orthorhombic perovskite LaGaO3, lanthanum vacancy (V_La); r2SCAN with HSE06 band edges; transition level above valence band (+1/-2) 1.14 eV; transition level below conduction band (+1/-2) 4.28 eV; transition level above valence band (-2/-3) 1.38 eV; transition level below conduction band (-2/-3) 4.04 eV
ordered GeTe0.2Se0.8 (101) (space group C2/m), outermost layer Ge5TeSe4, subsurface Ge5TeSe4, from the bulk band edges; HSE06; electron affinity 3.7 eV
MnCu7 (space group Fm-3m), dilute Ru impurity; r2SCAN (remark: it replaces Cu); heat of solution at saturation 0.40 eV; change of volume 1.9 Å³ per solute atom
Zn3BeSe4 (space group I-42m), antisite zinc on the selenium sublattice (Zn_Se); r2SCAN with HSE06 band edges; transition level above valence band (+2/+1) 1.32 eV; transition level below conduction band (+2/+1) 1.66 eV; transition level above valence band (+1/0) 1.57 eV; transition level below conduction band (+1/0) 1.40 eV; transition level above valence band (0/-1) 2.18 eV; transition level below conduction band (0/-1) 0.80 eV
La3MoN5 (space group I4/mcm), (101) surface, ending in half a plane of N over La; r2SCAN; tensile surface stress averaged over directions 0.2 N/m
Ba4TiSb4 (space group P42/nmc), barium vacancy (V_Ba); HSE06 (remark: further charges may be stable); transition level above valence band (+2/-1) 0.15 eV; transition level below conduction band (+2/-1) 0.94 eV; transition level above valence band (-1/-2) 0.36 eV; transition level below conduction band (-1/-2) 0.72 eV
zircon-type HfSiO4, vacancy–phosphorus complex (V_Si–P_Si); r2SCAN (remark: P_Si–v_Si(-3) may not be converged; P_Si–v_Si can rearrange into a lower defect; v_Si(-4) may not be converged; v_Si can rearrange into a lower defect); binding energy (positive if they attract) (P_Si(+1) + v_Si(-4) → P_Si–v_Si(-3)) 0.99 eV
Zr2Cu2In (space group P42/mnm), neutral zirconium vacancy (V_Zr), Wyckoff position 4g (0.31, 0.69, 0), Zr-rich limit; r2SCAN; formation energy 2.7 eV
Cu2HfSe3 (space group C2/m), hafnium-site niobium (Nb_Hf); r2SCAN with HSE06 band edges; emission width at 300 K (electron capture at charge +1) 0.21 eV
LaYZn2As2O2 (space group P4mm), arsenic-site selenium (Se_As), at (0, 0, 0.46) on Wyckoff site 1a, growth optimized to form this defect; r2SCAN with HSE06 band edges; formation energy with Fermi level at valence band top (charge +1) 0.13 eV; formation energy with Fermi level at valence band top (charge 0) 1.70 eV; formation energy with Fermi level at valence band top (charge -1) 3.33 eV
Ba3NiNb2O9 (space group P-3m1); r2SCAN+U; nearest neighbours (Nb–O) 1.93 Å; nearest neighbours (Ni–O) 2.11 Å; nearest neighbours (Ba–O) 2.87 Å
monoclinic HfO2 (space group P21/c), La on Hf's site next to W on Hf's site; r2SCAN (remark: some electrons of La_Hf–W_Hf(-4) may be the host's own); metastable transition level above valence band (-3/-4) 4.52 eV
2H-MoSe2 (space group P63/mmc), molybdenum-site iron (Fe_Mo); HSE06 (remark: further charges may be stable); zero phonon line (hole capture at charge -1) 0.72 eV; relaxation energy (hole capture at charge -1) 0.05 eV; emission peak if radiative (hole capture at charge -1) 0.68 eV; emission width at 300 K (hole capture at charge -1) 0.12 eV
HoCu4Cd (100) (space group F-43m), outermost layer a half layer of Cu, subsurface Cd and, on the other side, outermost layer a half layer of Cu, subsurface Ho; r2SCAN; mean surface energy 1.59 J/m²; mean tensile surface stress averaged over directions 1.3 N/m
Ti2Cu3 (space group P4/nmm), (101) surface, ending in half a plane of Cu over TiCu; r2SCAN; surface energy 2.4 J/m2
BaMgO2 (space group P4/nmm), interstitial O; r2SCAN with HSE06 band edges (remark: further charges may be stable); unpaired electrons (charge 0) 0.00; unpaired electrons (charge -1) 1; unpaired electrons (charge -2) 0.00